First-principles data

With DFT (PBEsol), we obtain for the (100) face of CoSiZr in P4/nmm, #129 (film thickness 16.7 Å) an electronic DOS in a window of about ±0.2 eV centered on the Fermi energy of 0.761 states/eV per atom.
With DFT (PBEsol), we obtain for LaYBC2 in I4mm an electronic DOS in a window of about ±0.2 eV centered on the Fermi energy of 0.291 states/eV per atom, a second-order elastic constant C11 of 212.8 GPa, a second-order elastic constant C12 of 83.80 GPa, a second-order elastic constant C13 of 16.77 GPa, a second-order elastic constant C33 of 313.1 GPa and a second-order elastic constant C44 of -10.74 GPa.
Calculations on the (110) face of Ag₄MgPd₅ in P4/mmm, #123 (film thickness 6.7 Å) with DFT (PBEsol) (remark: doubtful: the cells may differ in a second way, such as a distortion that only some of them made, so their differences needn't come from the stated change) yield an electronic DOS in a window of about ±0.2 eV centered on the Fermi energy of 0.341 states/eV per atom.
Calculations on the (110) surface of TiRuRhIn in F-43m (4.4 Å film) with N12 yield an electronic DOS in a window of about ±0.2 eV centered on the Fermi energy of 0.724 states/eV per atom.
Calculations on the (101̄0) face of Al₆RhZn₂ in P6̄2m, #189 (film thickness 6.1 Å) with DFT (PBEsol) yield an electronic DOS in a window of about ±0.2 eV centered on the Fermi energy of 0.502 states/eV per atom.
Calculations on the (100) face of AlIrNiY₂ in Imm2, #44 (film thickness 8.3 Å) with vdW-DF2 yield an electronic DOS in a window of about ±0.2 eV centered on the Fermi energy of 0.874 states/eV per atom.
With vdW-DF2, we obtain for the (101̄0) face of CHf₂Tl MAX phase (film thickness 14.3 Å) an electronic DOS in a window of about ±0.2 eV centered on the Fermi energy of 0.503 states/eV per atom.
Calculations on Ge₂NiSr₂ in C2/m, #12 with hybrid DFT (HSE06) yield an electronic DOS in a window of about ±0.2 eV centered on the Fermi energy of 0.506 states/eV per atom.
With DFT (PBEsol), we obtain for Al₄CoCu₂ in C2/m, #12 an electronic DOS in a window of about ±0.2 eV centered on the Fermi energy of 0.506 states/eV per atom.
Calculations on the (101̄0) face of GaMg₂ in R32, #155 (film thickness 4.6 Å) with hybrid DFT (HSE06) (remark: doubtful) yield an electronic DOS in a window of about ±0.2 eV centered on the Fermi energy of 0.365 states/eV per atom.
With HSEsol, we obtain for the (001) face of InPd₈Sn₂ in Immm, #71 (film thickness 18.2 Å) (remark: doubtful) an electronic DOS in a window of about ±0.2 eV centered on the Fermi energy of 0.259 states/eV per atom.
With DFT (r2SCAN), we obtain for MgTaPt2 in P4/mmm an electronic DOS in a window of about ±0.2 eV centered on the Fermi energy of 0.349 states/eV per atom and an average band velocity magnitude at EF of 6.711 10⁵ m/s.
With r2SCAN+SOC, we obtain for the (100) surface of YScTe in P4/nmm (8.4 Å film) an electronic DOS in a window of about ±0.2 eV centered on the Fermi energy of 0.923 states/eV per atom.
With DFT (PBEsol), we obtain for the (110) face of CoFe in Pm3̄m, #221 (film thickness 9.9 Å) an electronic DOS in a window of about ±0.2 eV centered on the Fermi energy of 0.674 states/eV per atom, a spin polarization P close to the Fermi level of -56.82 %, a maximum local spin moment of 2.834 μ_B, an E_MCA (positive: easy axis, negative: easy plane) of 0.023 meV atom⁻¹, an areal magnetocrystalline anisotropy energy density of the film (easy axis positive) of 0.333 mJ/m² and an orbital moment of the most magnetic element of 0.057 μ_B.
With optPBE-vdW, we obtain for the (010) face of RhY₆Zn₅ in Cmmm, #65 (film thickness 7.4 Å) an electronic DOS in a window of about ±0.2 eV centered on the Fermi energy of 0.921 states/eV per atom.
With DFT (PBEsol), we obtain for the (110) face of AgZnZr₄ in P4/mmm, #123 (film thickness 4.6 Å) an electronic DOS in a window of about ±0.2 eV centered on the Fermi energy of 1.385 states/eV per atom.
With DFT-LDA, we obtain for Zr2PdSi2 in Immm an electronic DOS in a window of about ±0.2 eV centered on the Fermi energy of 0.660 states/eV per atom.
Calculations on the (100) face of Pt₅W in Cmmm, #65 (film thickness 7.8 Å) with hybrid DFT (HSE06) yield an electronic DOS in a window of about ±0.2 eV centered on the Fermi energy of 0.534 states/eV per atom.
With DFT-LDA, we obtain for the (110) face of Al₃MnNi₂ in P4/mmm, #123 (film thickness 7.9 Å) an electronic DOS in a window of about ±0.2 eV centered on the Fermi energy of 0.449 states/eV per atom, a spin polarization P close to the Fermi level of -10.78 % and a maximum local spin moment of 3.346 μ_B.
Calculations on CuGaIrPd in F4̄3m, #216 with DFT (r2SCAN) yield an electronic DOS in a window of about ±0.2 eV centered on the Fermi energy of 0.338 states/eV per atom and an average band velocity magnitude at EF of 5.890 10⁵ m/s.
With DFT (r2SCAN), we obtain for a thin film exposing the (100) face of HfNb₂Si₂ (approximately 10 Å thick, indexed in the unit cell of the ordered structure) an electronic DOS in a window of about ±0.2 eV centered on the Fermi energy of 0.689 states/eV per atom.
Calculations on the (11-20) surface of Ti2C in P-3m1 (9.1 Å film) with AM05 yield an electronic DOS in a window of about ±0.2 eV centered on the Fermi energy of 0.974 states/eV per atom.
With r2SCAN+D3(BJ)+SOC, we obtain for N₃Nb₂Ti in P6̄m2, #187 an electronic DOS in a window of about ±0.2 eV centered on the Fermi energy of 0.385 states/eV per atom.
Calculations on the (001) face of CoGeNb in Pnma, #62 (film thickness 14.2 Å) with vdW-DF3-opt2 yield an electronic DOS in a window of about ±0.2 eV centered on the Fermi energy of 0.843 states/eV per atom.
Calculations on the (001) face of Nb₂Ta₈Zr in C2/m, #12 (film thickness 7.1 Å) with r2SCAN+D3(BJ)+SOC yield an electronic DOS in a window of about ±0.2 eV centered on the Fermi energy of 1.095 states/eV per atom.
With DFT (PBEsol), we obtain for the (112̄0) face of CSi₄ in R3̄m, #166 (film thickness 5.2 Å) an electronic DOS in a window of about ±0.2 eV centered on the Fermi energy of 0.186 states/eV per atom.
Calculations on the (11-20) surface of BaPtZnIn in R3m (6.7 Å film) with HISS+SOC yield an electronic DOS in a window of about ±0.2 eV centered on the Fermi energy of 0.289 states/eV per atom.
Calculations on the (112̄0) face of AgIr₂Mg₆ in P3̄m1, #164 (film thickness 9.1 Å) with HISS yield an electronic DOS in a window of about ±0.2 eV centered on the Fermi energy of 0.381 states/eV per atom.
With DFT-LDA, we obtain for the (101̄1) face of Al₂Co₃Ga₂ in R3̄m, #166 (film thickness 10.2 Å) an electronic DOS in a window of about ±0.2 eV centered on the Fermi energy of 0.772 states/eV per atom and a maximum local spin moment of 0.000 μ_B.
Calculations on the (001) face of TiW₂ in I4/mmm, #139 (film thickness 9.5 Å) with r2SCAN+SOC yield an electronic DOS in a window of about ±0.2 eV centered on the Fermi energy of 1.399 states/eV per atom.
With hybrid DFT (HSE06), we obtain for the (010) surface of Mg2Pt3Al in Cmmm (6.2 Å film) (remark: doubtful) an electronic DOS in a window of about ±0.2 eV centered on the Fermi energy of 0.267 states/eV per atom.
Calculations on the (100) face of InMgPt₂ in I4/mmm, #139 (film thickness 10.4 Å) with DFT (PBEsol) yield an electronic DOS in a window of about ±0.2 eV centered on the Fermi energy of 0.425 states/eV per atom.